Simulation summary

## Al1 O6 W1 Y1 (P312, No. 149)
PET-OMAD-S+D3(BJ) (machine-learned potential) results
lowest ω$_{opt}$(Γ) (< 0 if imaginary): 126.7 cm^-1
lattice thermal conductivity (κ$_{xx}$ + κ$_{yy}$ + κ$_{zz}$)/3 at room temperature: 6.349 W/(m K)
phonon thermal conductivity κ$_{ph}$ in the plane normal to c at room temperature: 6.653 W/(m K)
c-axis phonon thermal conductivity κ$_{ph}$ at room temperature: 5.741 W/(m K)
average lattice thermal conductivity of the isotopically pure crystal at room temperature: 6.364 W/(m K)

## C2 Si1 Ti2 V1 (P$\bar{6}$m2, No. 187)
r²SCAN results
atomic volume: 11 A^3/atom

## Ge1 Mg6 O8 (Fm$\bar{3}$m, No. 225)
PBEsol results
calculated energy gap: 4.3 eV

## Co1 Cu1 Pt1 (Imm2, No. 44)
OFR2 results
atomic volume: 12 A^3/atom

## Cs4Li4Te3Se (I4mm)
rMGGAC results
remark: doubtful
CBM effective mass: 0.76 m_e

## BeCd3Te4 (P3m1)
r²SCAN results
ΔH$_{f}$: -0.5 eV atom⁻¹

## Li3AlGa2O6 (P-31m)
PBEsol results
ΔH$_{f}$: -2.2 eV atom⁻¹

## Ba2AlAu (P3m1)
rSCAN results
atomic volume: 42 A^3/atom